| Crystal | Symmetry | Functional | Result |
|---|---|---|---|
| RbCuCl2F | No. 140 | r²SCAN shifted to the HSE06 gap | threshold energy for direct absorption of 1 per micrometer 3.62 eV; theoretical absorption threshold measured from the band-gap energy 0.20 eV; threshold energy for direct absorption of 10 per micrometer 3.75 eV; linear absorption coefficient (direct transitions, 589 nm) 0.00 per μm; theoretical maximum power conversion efficiency of a 0.5 μm thick solar cell from direct absorption 0.9 % |
| EuPd2Sb2 | No. 129 | r²SCAN | volume per atom 23 Å³/atom |